Q: What does rev-vdW-DF2//r²SCAN+rVV10 give for the etch step (*O)SiF3 + H(g) → *OH + SiF3(g) (H• breaking the last Si-O back bond, from the O side; once the site has reacted with 2 HF) on F/α-cristobalite SiO2(101) at a coverage of 4.9 nm⁻² (periodic slab with a lateral area of 1.63 nm²) (remark: r2SCAN+rVV10 missed its lab check on barriers; a lower path may exist; semilocal DFT tends to lower or remove radicals' barriers)?
A: The activation barrier (from the adsorbed state) is 1.33 eV, the transition-state energy (relative to the separated reactants) is 1.27 eV, the reverse barrier (from the adsorbed products) is 1.05 eV and the overall barrier (largest rise from any state to a later one, desorption included) is 1.33 eV.